When AlGaS$_{2}$Te [Pmm2, #25] (+3% shear, axes [100] and [001]) is calculated with DFT-r2SCAN (remark: doubtful), the CBM effective mass is 0.54 mₑ.
We ran DFT-PBEsol on LuAgMo$_{2}$O$_{8}$ [P$\bar{3}$m1, #164] (pressurized to 20 GPa) and found that its CBM effective mass is 1.30 mₑ.